First-principles data

Compound & Space group & Case & Theory & Calculated minimum direct energy gap [eV] \\
\hline
Cs$_{2}$SnCl$_{4}$Br$_{2}$ (100) & I4/mmm & 15.0 Å film & DFT-HSE06 & 3.562 \\